Computed values

LaO (Cm, No. 8) was studied in r2SCAN+rVV10, where its volume equals 17.9 Å³/atom.
Sc6Mg6ReAu11Sn12 (Pm) was studied in r2SCAN meta-GGA, where its volume equals 22.5 Å³/atom.
Within r2SCAN meta-GGA, Ce$_3$CmO$_8$ (Pm$\bar{3}$m, No. 221) is found to have a volume of 13.3 Å³/atom.
Within r2SCAN meta-GGA, Bi$_3$CuW$_3$TeO$_{16}$ (P1, No. 1) is found to have a volume of 13.8 Å³/atom.